DFT results

Calculations on the reaction Si2H6* → 2 SiH3* on Ni/Si-terminated NiSi(111) precovered with 1.7 CH2CHCH2 per nm² (1.16 nm² cell) with harmonic transition-state theory on rev-vdW-DF2 (remark: this method missed its lab check on clean surfaces' barriers; the saddle has no imaginary mode on a rigid slab; the surface itself rearranges; an earlier saddle may be higher) yield a log10 of the backward rate constant in site⁻¹ s⁻¹ at 300 °C and unit coverages of -1.9 and a log10 of the probability of reaction per impinging gas molecule at 300 °C, provided the layer does not block it of -1.6.